{"formula": "reaction CH3OH* → CH2OH* + H* on Mo(110) with 1.1 toluene per nm² preadsorbed", "case": "supercell area of 1.75 nm²", "xc": "harmonic transition-state theory on rev-vdW-DF2", "remark": "this method missed its lab check on clean surfaces' barriers; any barrier to entering the layer is left out", "log10 of the reactive sticking probability at 300 °C, assuming no blocking by the layer": -2.7}
{"formula": "elementary step Ir(CH2CHCH2)(CO)3* → Ir(CH2CHCH2)(CO)2* + CO* over Ir(211) in the presence of 2.2 preadsorbed CH2CHCH2 species per nm²", "case": "supercell area of 1.82 nm²", "xc": "harmonic transition-state theory on r2SCAN+rVV10//rev-vdW-DF2", "remark": "the same calculation in rev-vdW-DF2 missed its lab check on clean surfaces' barriers; may be too fast, as any rise to the separated fragments isn't counted", "log10 of the reactive sticking probability at 300 °C, assuming no blocking by the layer": 0.0}
{"formula": "reaction Ru(C6H6)(tmm)* → Ru(cyclo[CCHCHCHCHCH])(tmm)* + H* on Ru(0001) precovered with 10.1 O per nm²", "case": "1.59 nm² cell, tmm: trimethylenemethane", "xc": "harmonic transition-state theory on rev-vdW-DF2", "remark": "this method missed its lab check on clean surfaces' barriers; any barrier to entering the layer is left out; may be too fast, as any rise to the separated fragments isn't counted", "log10 of the reactive sticking probability at 300 °C, assuming no blocking by the layer": -2.7}
{"formula": "cleavage of Si3H8* into SiH3SiHSiH3* + H* on a TaSi2(10-12) slab terminated by Si and pre-covered by 7.9 CH3 per nm²", "case": "supercell area of 1.53 nm²", "xc": "harmonic transition-state theory on rev-vdW-DF2", "remark": "this method missed its lab check on clean surfaces' barriers; the layer has a lower arrangement that the search missed; the saddle has no imaginary mode on a rigid slab; the surface itself rearranges; counts from the reactant's rearranged layer; the top may be too high, as its layer is in a higher form than the reactant's; any barrier to entering the layer is left out; the saddle is mainly another motion than the bond's breaking; further bonds break past the saddle", "log10 of the reactive sticking probability at 300 °C, assuming no blocking by the layer": -18.0}
{"formula": "elementary step (CH3)3CNH2(ad) → CH3C(CH2)(CH3)NH2(ad) + H(ad) on acac-modified Rh(111) (ligand density 1.9 nm⁻²)", "case": "1.57 nm² cell, acac: acetylacetonate", "xc": "harmonic transition-state theory on r2SCAN+rVV10//rev-vdW-DF2", "remark": "the same calculation in rev-vdW-DF2 missed its lab check on clean surfaces' barriers; any barrier to entering the layer is left out; the slab's lower magnetic state isn't used; may be too fast, as any rise to the separated fragments isn't counted", "log10 of the reactive sticking probability at 300 °C, assuming no blocking by the layer": 0.0}
{"formula": "Co(CO)4* → Co(CO)3* + CO* step on a mixed Co/Si-terminated CoSi(100) slab carrying 3.4 co-adsorbed CO per nm² beforehand", "case": "supercell area of 1.17 nm²", "xc": "harmonic transition-state theory on rev-vdW-DF2", "remark": "this method missed its lab check on clean surfaces' barriers; only an estimate, as no saddle converged; may be too fast, as any rise to the separated fragments isn't counted", "log10 of the reactive sticking probability at 300 °C, assuming no blocking by the layer": 0.0}
{"formula": "the reaction SiH3N(CH3)2* → SiH2N(CH3)2* + H* on Si-terminated Mo3Si(110) precovered with 16.3 O per nm²", "case": "1.35 nm² cell", "xc": "harmonic transition-state theory on optB88-vdW//rev-vdW-DF2", "remark": "the same calculation in rev-vdW-DF2 missed its lab check on clean surfaces' barriers; the surface itself rearranges; counts from the reactant's rearranged layer; the top may be too high, as its layer is in a higher form than the reactant's; the search may have missed a lower arrangement of the layer; may include a further rebuilding of the surface; any barrier to entering the layer is left out; may be too fast, as any rise to the separated fragments isn't counted", "log10 of the reactive sticking probability at 300 °C, assuming no blocking by the layer": 0.0}
{"formula": "dissociation of adsorbed SiH2I2 into adsorbed SiHI2 and H on F-covered, Si-terminated tetragonal WSi2(112) (14.5 F nm⁻²)", "case": "supercell area of 1.24 nm²", "xc": "harmonic transition-state theory on r2SCAN+rVV10//rev-vdW-DF2", "remark": "the same calculation in rev-vdW-DF2 missed its lab check on clean surfaces' barriers; the layer has a lower arrangement that the search missed; the surface itself rearranges; counts from the reactant's rearranged layer; may include a further rebuilding of the surface; only an estimate, as no saddle converged", "log10 of the reactive sticking probability at 300 °C, assuming no blocking by the layer": -13.8}